{"compound": "PbSnSSe (11-20) surface", "space_group": "R3m, No. 160", "system": "4.3 Å film", "method": "PET-OMat-S (machine-learned potential)", "surface energy γ [J/m²]": 0.13}
{"compound": "Ti2WGe6 (001) surface", "space_group": "C222, No. 21", "system": "6.7 Å film", "method": "PET-MAD-S 1.6 (machine-learned potential)", "surface energy γ [J/m²]": 1.45}
{"compound": "Zr2Fe", "space_group": "I4/mcm", "system": "(101) surface, 4.2 Å film", "method": "WC", "remark": "doubtful: it includes the strain energy of another functional's geometry", "surface energy γ [J/m²]": 2.00}
{"compound": "wurtzite ZnS", "space_group": "P63mc", "system": "(10-10) surface, 6.6 Å film", "method": "PET-OMAD-S (machine-learned potential)", "surface energy γ [J/m²]": 0.45}
{"compound": "alpha-quartz GeO2", "space_group": "P3221", "system": "(0001) surface, 9.5 Å film", "method": "MACE-MPA-0 (machine-learned potential)", "surface energy γ [J/m²]": 0.49}
{"compound": "ordered Cd0.5Hg0.5S0.5Te0.5 (11-20) surface", "space_group": "R3m, No. 160", "system": "8.9 Å film", "method": "DFT (PBEsol)", "remark": "doubtful: it includes the strain energy of another functional's geometry", "surface energy γ [J/m²]": 0.18}
{"compound": "Al2O3", "space_group": "Pbcn", "system": "(100) surface, 14.2 Å film", "measured": "Al2O3 (phase not stated): mean surface energy 0.9 J/m²", "method": "DFT-LDA", "remark": "doubtful: it includes the strain energy of another functional's geometry", "surface energy γ [J/m²]": 1.64}
{"compound": "LaNi2P2 (100) surface", "space_group": "I4/mmm, No. 139", "system": "4.0 Å film", "method": "DFT-LDA", "remark": "doubtful: it includes the strain energy of another functional's geometry", "surface energy γ [J/m²]": 1.59}
{"compound": "delta-titanium nitride (001) surface", "system": "6.4 Å film", "method": "LDA (VWN)", "remark": "doubtful: it includes the strain energy of another functional's geometry", "surface energy γ [J/m²]": 1.76}
{"compound": "Cu2Al3 (101) surface", "space_group": "I4/mmm, No. 139", "system": "8.2 Å film", "method": "DFT (PBEsol)", "surface energy γ [J/m²]": 1.32}
{"compound": "NiSi2", "space_group": "Fm-3m", "system": "(110) surface, 3.8 Å film", "method": "DFT (PBEsol)", "surface energy γ [J/m²]": 1.47}
{"compound": "IrCoSi4 (101) surface", "space_group": "P4/mmm, No. 123", "system": "6.4 Å film", "method": "PET-OMAD-S (machine-learned potential)", "surface energy γ [J/m²]": 1.31}
{"compound": "ordered Cd0.6Zn0.4S0.6Se0.4 (11-20) surface", "space_group": "R3m, No. 160", "system": "8.1 Å film", "method": "AM05", "remark": "doubtful: it includes the strain energy of another functional's geometry", "surface energy γ [J/m²]": 0.34}
{"compound": "cristobalite-like GeSe2", "space_group": "I-42d", "system": "(110) surface, 8.2 Å film", "method": "DFT (PBE)", "remark": "doubtful: it includes the strain energy of another functional's geometry", "surface energy γ [J/m²]": 0.50}
{"compound": "Cd2ZnTe3 (11-20) surface", "space_group": "P3m1, No. 156", "system": "9.2 Å film", "method": "DFT-LDA", "remark": "doubtful: it includes the strain energy of another functional's geometry", "surface energy γ [J/m²]": 0.41}
{"compound": "YCd2", "space_group": "P6/mmm", "system": "(11-20) surface, 9.9 Å film", "method": "PET-OMat-S (machine-learned potential)", "surface energy γ [J/m²]": 0.93}
{"compound": "bismuth oxyselenide (Bi2O2Se)", "space_group": "I4/mmm, No. 139", "system": "(101) facet, 11.1 Å film", "method": "WC", "remark": "doubtful: it includes the strain energy of another functional's geometry", "surface energy γ [J/m²]": 0.51}
{"compound": "In2AlP2As (11-20) surface", "space_group": "P3m1, No. 156", "system": "6.2 Å film", "method": "DFT (PBE)", "surface energy γ [J/m²]": 0.59}
{"compound": "zinc-blende AlAs", "space_group": "F-43m", "system": "(110) surface, 8.1 Å film", "method": "PET-MAD-S 1.6+D3(BJ) (machine-learned potential)", "surface energy γ [J/m²]": 0.99}
{"compound": "rhombohedral lanthanum aluminate (11-20) surface", "system": "5.4 Å film", "method": "DFT (r2SCAN)", "surface energy γ [J/m²]": 1.36}
{"compound": "β-tin-type indium antimonide (100) surface", "space_group": "I-4m2, No. 119", "system": "8.7 Å film", "method": "DFT-LDA", "surface energy γ [J/m²]": 0.55}
{"compound": "chalcopyrite copper gallium diselenide (110) surface", "system": "6.0 Å film", "method": "PET-OMAD-S (machine-learned potential)", "surface energy γ [J/m²]": 0.35}
{"compound": "Si3CGe2 (100) surface", "space_group": "I-4m2, No. 119", "system": "7.2 Å film", "method": "DFT-LDA", "remark": "doubtful: it includes the strain energy of another functional's geometry", "surface energy γ [J/m²]": 1.20}
{"compound": "thallium bismuth sulfide (TlBiS2)", "space_group": "R-3m, No. 166", "system": "(11-20) facet, 6.1 Å film", "method": "PET-OMAD-S (machine-learned potential)", "surface energy γ [J/m²]": 0.63}
{"compound": "GeSiO4", "space_group": "Cmmm", "system": "(100) surface, 9.1 Å film", "method": "DFT-LDA", "remark": "doubtful: it includes the strain energy of another functional's geometry", "surface energy γ [J/m²]": 1.72}
{"compound": "ZrPtSi2 (100) surface", "space_group": "Pmn21, No. 31", "system": "8.1 Å film", "method": "PET-MAD-S 1.6 (machine-learned potential)", "surface energy γ [J/m²]": 1.47}
{"compound": "SrAg2As2 (100) surface", "space_group": "P4/nmm, No. 129", "system": "11.0 Å film", "method": "DFT-LDA", "remark": "doubtful: it includes the strain energy of another functional's geometry", "surface energy γ [J/m²]": 0.89}
{"compound": "ZnGeCSe", "space_group": "R3m", "system": "(11-20) surface, 3.5 Å film", "method": "DFT (PBE)", "surface energy γ [J/m²]": 0.36}
{"compound": "Fe4Ni (110) surface", "space_group": "I4/m, No. 87", "system": "13.5 Å film", "method": "r2SCAN+rVV10", "remark": "doubtful: it includes the strain energy of another functional's geometry", "surface energy γ [J/m²]": 3.04}
{"compound": "Ni2Cu3Al5", "space_group": "Cm", "system": "(010) surface, 8.0 Å film", "method": "DFT (r2SCAN)", "surface energy γ [J/m²]": 1.68}
{"compound": "C11b niobium disilicide (001) surface", "system": "16.3 Å film", "method": "PW91", "surface energy γ [J/m²]": 1.58}
{"compound": "RuNiAl3 (100) surface", "space_group": "I4mm, No. 107", "system": "6.1 Å film", "method": "DFT (r2SCAN)", "surface energy γ [J/m²]": 2.45}